Simulation summary

Crystal  Case  Theory  Remark  ΔBE(Zn 2p) relative to the Zn mean in the defect-free film [eV]
amorphous Ga-Zn-O with Ga:Zn = 1:2  Zn atom (neighbours O at 1.83, 1.85 and 1.94 Å; nearest metal Zn at 2.86 Å; 2.7 Å from the defect) at an O vacancy (charge +2; the missing O was bonded to 1 Ga and 3 Zn; nearest metals Zn at 2.3 Å, Zn at 2.4 Å, Zn at 2.7 Å, Ga at 3.0 Å and Ga at 3.5 Å)  LAK ΔSCF on r²SCAN geometries  not checked against measurements; a learned potential made the glass; without the cell's charged background, about 0.2 eV higher per unit of positive charge  0.81